DFT results

Compound & Space group & Case & Theory & Remark & Diffusion activation energy at constant vacancy concentration [eV] \\
\hline
ZrSi2 & Cmcm & Pt migration by the vacancy mechanism, on Si's site, paired with a vacancy of Si, axes c < a < b & optB86b-vdW on r2SCAN geometries & the same calculation in r2SCAN missed its lab check & 1.96 \\